Computed values

With PET-OMat-S (machine-learned potential), we obtain for Cd2SnGeAs4 (I-42m) an elastic constant C44 of 30.95 GPa, a Poisson's ratio (Hill average) of 0.314, a longitudinal speed of sound in a polycrystal of 3.809 km/s, a transverse speed of sound in a polycrystal of 1.984 km/s and an elastic Debye temperature of 217.6 K.
With HSE, we obtain for Cu1 Sc1 Se2 (P2/m) a calculated widest gap near the Fermi level of 1.066 eV and a calculated gap between filled and empty levels of 1.066 eV.
Calculations on the (100) surface of HfZr2Ga2 (P4/mbm) (10.8 Å film) with LDA yield a work function of 3.91 eV.
With HSE, we obtain for the (101̄1) facet of Cu6 Zn1 (R3̄) (8.5 Å film) a work function of 4.11 eV.
With r²SCAN, we obtain for Y2Sc4Sn3O2 (I4/mmm) a formation energy of -1.73 eV per atom.
With GGA-PBEsol, we obtain for Sc replacing Y (next to 1 Bi, 2 P and 3 Te) in Bi1 P2 Te3 Y6 (P1̄) (1 in 18) a density of states within about 0.4 eV of the Fermi level of 0.334 states/eV per atom.
Calculations on the (001) surface of PtBiSe (P213) (6.4 Å film) with HISS yield an electron affinity of 4.33 eV.
With HSE, we obtain for a (101̄1) slab of Mo2 Ta2 W3 (about 11 Å thick (on the ordered crystal's own axes), with Ti for the outermost Ta) a calculated band gap of 0.00 eV.
Calculations on the (001) facet of Pd1 Se6 Zr2 (C2/m) (10.1 Å film) with r²SCAN yield a density of states within about 0.2 eV of the Fermi level of 0.613 states/eV per atom.
With HSE, we obtain for the (100) facet of Ge (P4₂/mnm) (11.2 Å film, hydrogen-capped) an electron affinity of 3.24 eV.
With vdW-DF-C09, we obtain for As4 S5 Te1 (Cm) (remark: doubtful: it includes the strain energy of another functional's geometry) an energy of mixing from As2Te3 and As2S3 in the C2/m structure of 1.776 meV/atom.
Calculations on a (101̄0) slab of Bi1 Na1 Sr1 (about 7 Å thick (on the ordered crystal's own axes), with Ca for the outermost Sr) with LDA yield a calculated band gap of 0.19 eV.
With SOGGA, we obtain for a neutral Sc-on-Pt antisite (site 2 of 2) in Pt2 Sc1 Zn1 (I4̄m2) (36-atom cell, from the pure elements) (remark: doubtful: it includes the strain energy of another functional's geometry) a formation energy of 0.49 eV.
Calculations on a neutral B interstitial in NbMo3As6 (Cm) (30-atom cell, from the pure elements) with GGA-PBEsol yield a formation energy of 0.32 eV.
With HSE, we obtain for the (001) facet of B1 Hf1 (Cmcm) (6.4 Å film) (remark: doubtful: it includes the strain energy of another functional's geometry) a surface energy of 2.86 J/m².
Calculations on the (112̄0) facet of C2 Si1 W1 (R3m) (4.6 Å film) with LDA yield a work function of 4.78 eV.